Compound, Case, Method, Remark, "Core-level O 1s binding energy (from the vacuum level of the adsorbate-free surface, calibrated to one measured line) [eV]", Core-level O 1s binding-energy shift (relative to the substrate's own line) [eV]
α-cristobalite SiO2(101) surface with 4.9 single silanol groups per nm², "surface O atom (bonded to Si, and to Zn of the adsorbate; 0.3 Å below the adsorbate-free surface's top heavy atom) beside the adsorbed product of the step Zn-O-H* + HfCl4 → Zn-O-HfCl3* + HCl (earlier: ZnMe2 binds at O-H and loses Me as CH4, then H2O replaces the grafted group's Me with OH, releasing CH4), adsorption density 0.61 nm⁻²", HSE06 ΔSCF on r2SCAN+rVV10 geometries, "its lab check passed, but had no case like this; the product may have lower forms", 536.40, -1.55